Computed values

reaction MoO2(acac)2* → MoO2(acac)* + acac* on Mo(321) precovered with 5.4 CH3 per nm², 1.67 nm² cell, acac: acetylacetonate by optB88-vdW//rev-vdW-DF2 (remark: the same calculation in rev-vdW-DF2 missed its lab check on clean surfaces' barriers; the barrier may be far too high, as the path may not begin at the reactant's lowest pose; the layer rearranges into a higher form than its reference, and a lower one may exist; the search may have missed a lower arrangement of the layer; DFT didn't follow the whole path) => transition-state energy relative to the gas-phase reactant -3.58 eV
bare Cu(100) slab, reacted N2O (split into N2 (on Cu) and O (on Cu)), surface concentration Γ = 0.99 nm⁻² by r2SCAN on r2SCAN+rVV10 geometries (remark: other products may be lower) => electron work function (EWF) with adsorbate 4.54 eV
α-quartz SiO2(0001), geminal silanol density 9.7 nm⁻², loaded with 2.8 nm⁻² HF, one impact of a neutral 25 eV Ar atom, perpendicular incidence, aimed 0.1 Å off the highest Si atom, path 1.57 Å from H (1.6 Å above the top) and 1.78 Å from O (1.6 Å above the top), substrate at 0 K by RPBE on r2SCAN geometries (remark: not checked against measurements; one trajectory, not a mean) => reaction energy for initial slab + free projectile → relaxed slab + outgoing species at rest 0.64 eV
hydroxylated wurtzite ZnO(0001), with 5.6 bridging OH per nm², ordered monolayer of the aminosilane C8H21NSi (O-H* + R-SiMe2(NMe2) → O-SiMe2R* + HNMe2, R = butyl), 2.22 molecules per nm², 2 per cell by rev-vdW-DF2 (remark: this kind of calculation missed its lab check; the polar slab has an unscreened field) => molecular layer thickness, taken as the vertical distance from the uncoated surface's top atom to the layer's top atom, H not counted 4.7 Å
amorphous multicomponent oxide with In, Ga and Zn cations in a mole ratio of 2:1:3, In atom (bonded to 6 O at 2.10 to 2.37 Å), pristine structure from quench run 3 by DFT-r2SCAN (remark: such values missed their lab check, which had only other elements; a learned potential made the glass; the sign means little, as η is near 1) => ¹¹⁵In quadrupole coupling C_Q (eQV_zz/h) 190 MHz, electric field gradient asymmetry parameter 0.93
hydroxylated hexagonal La2O3(0001), with 10.0 OH per nm², C atom (in C12H29N3Ta; bonded to 2 H, N and C; 4.0 Å above the adsorbate-free surface's top heavy atom) of the adsorbed product of the step O-H* + Ta(NtBu)(NEt2)3 → O-Ta(NtBu)(NEt2)2* + HNEt2, coverage 0.83 per nm² by r2SCAN on r2SCAN+rVV10 geometries (remark: one of several forms of this termination; the surface is metastable, as it has a lower form; the product may have lower forms; a little less sure, as it converged slowly) => Bader charge on C in the core-hole state, including the charge of the hole -0.74 e, adsorbate Bader electron gain in the core-hole state (overstates charge transfer) 0.15
TaC [#225], beryllium on the carbon site, chemical potentials bounded by the elemental phases or spontaneous vacancy formation, competing compounds not considered by DFT-r2SCAN (remark: not checked against measurements) => defect formation energy of dissolved Be, Ta-rich chemical potentials, bulk Be reference 1.33 eV, defect formation energy of dissolved Be, C-rich chemical potentials, bulk Be reference 1.96 eV
Al(CH3CH(CH2)CH3)3F* → Al(CH3CH(CH2)CH3)2F* + CH3CH(CH2)CH3* on the Al/Ru-terminated RuAl(110) surface by harmonic transition-state theory on r2SCAN+rVV10//rev-vdW-DF2 (remark: the same calculation in rev-vdW-DF2 missed its lab check on barriers; the slab's lower magnetic state isn't used) => log10 k_fwd (s⁻¹) at 200 °C 10.0, log10 k_fwd (s⁻¹) at 300 °C 10.6, log10 k_fwd (s⁻¹) at 400 °C 11.1, log10 of the backward rate constant in site⁻¹ s⁻¹ at 300 °C and unit coverages -1.8